{"formula": "perovskite SrHfO3 with 1 Na for Sr and 1 F for O in 8 formula units", "case": "lowest arrangement found, stress-free, space group Pm, pseudocubic axes a ≤ b ≤ c, single domain at 0 K and fixed strain", "xc": "GGA-PBEsol", "remark": "the same calculation in r2SCAN+rVV10 missed its lab check", "average static permittivity ⟨ε_s⟩": 28.5, "static ε_r (E ∥ a)": 29.5, "static ε_r along b": 27.5, "static relative permittivity along the c axis": 28.7}
{"formula": "polar orthorhombic (Pca21) ZrO2 with Y on 12.5% of the cation sites and compensating vacancies on 3.12% of the O sites", "case": "(001) film at -2% biaxial strain, one quasi-random Zr28Y4O62 cell", "xc": "r²SCAN", "remark": "not checked against measurements; a more distorted form of the stress-free polar phase is lower; linear only in small fields", "average clamped static dielectric constant": 27.3, "κ along the surface normal of the film (static, fixed strain)": 37.7, "κ along the long axis a (static, fixed strain)": 19.8, "static relative permittivity ε_r along the b axis at constant strain": 24.4, "κ along the polar axis c (static, fixed strain)": 37.7}
{"formula": "tetragonal HfO2:Ca,W (P42/nmc, 6.25% Ca and 6.25% W relative to all cations)", "case": "fully relaxed, single Hf28Ca2W2O64 SQS", "xc": "r²SCAN", "remark": "the same calculation in r2SCAN+rVV10 missed its lab check; the tetragonal cell is distorted, and is tetragonal only on average; linear only in small fields; functionals disagree widely", "average clamped static dielectric constant": 59.2, "lowest principal static κ at fixed strain": 20.4, "intermediate principal low-frequency dielectric constant at constant strain, ionic plus electronic": 48.9, "largest principal static dielectric constant at fixed strain": 108.3}
{"formula": "Pca2₁ Hf0.75Zr0.25O2 with 6.25% Al on cation sites, compensated by vacancies on 1.56% of O sites", "case": "fully relaxed, single Hf23Zr7Al2O63 SQS", "xc": "LDA", "average clamped static dielectric constant": 24.1, "κ along the long axis a (static, fixed strain)": 20.2, "static relative permittivity ε_r along the b axis at constant strain": 24.3, "κ along the polar axis c (static, fixed strain)": 28.0}
{"formula": "polar orthorhombic (Pca21) ZrO2 with Nd on 6.25% of the cation sites and compensating vacancies on 1.56% of the O sites", "case": "(111) film at -2% biaxial strain, one quasi-random Zr30Nd2O63 cell", "xc": "GGA-PBEsol", "remark": "not checked against measurements; functionals disagree widely", "average clamped static dielectric constant": 28.0, "κ along the surface normal of the film (static, fixed strain)": 30.5, "κ along the long axis a (static, fixed strain)": 22.8, "static relative permittivity ε_r along the b axis at constant strain": 28.2, "κ along the polar axis c (static, fixed strain)": 33.0}
{"formula": "t-phase Hf0.5Zr0.5O2 (P42/nmc) doped with 6.25% Y (cation-site basis) and 3.12% H (anion-site basis)", "case": "fully relaxed, single Hf15Zr15Y2O62H2 SQS", "xc": "HSE", "remark": "the same calculation in r2SCAN+rVV10 missed its lab check; functionals disagree widely", "average clamped static dielectric constant": 65.4, "lowest principal static κ at fixed strain": 19.7, "intermediate principal low-frequency dielectric constant at constant strain, ionic plus electronic": 74.3, "largest principal static dielectric constant at fixed strain": 102.2}
{"formula": "Pca2₁ HfO2 with 6.25% Nd on cation sites, compensated by vacancies on 1.56% of O sites", "case": "(001) growth plane, 0% biaxial strain, disorder represented by a single quasi-random Hf30Nd2O63 supercell", "xc": "LDA", "remark": "not checked against measurements", "average clamped static dielectric constant": 21.7, "κ along the surface normal of the film (static, fixed strain)": 22.3, "⟨ε_∞⟩": 5.12, "κ along the long axis a (static, fixed strain)": 19.3, "static relative permittivity ε_r along the b axis at constant strain": 23.4, "κ along the polar axis c (static, fixed strain)": 22.3}
{"formula": "tetragonal HfO2:Al,P (P42/nmc, 3.12% Al and 3.12% P relative to all cations)", "case": "fully relaxed, single Hf30AlPO64 SQS", "xc": "HSE", "remark": "the same calculation in r2SCAN+rVV10 missed its lab check; the tetragonal cell is distorted, and is tetragonal only on average", "average clamped static dielectric constant": 35.6, "lowest principal static κ at fixed strain": 21.0, "intermediate principal low-frequency dielectric constant at constant strain, ionic plus electronic": 41.1, "largest principal static dielectric constant at fixed strain": 44.9}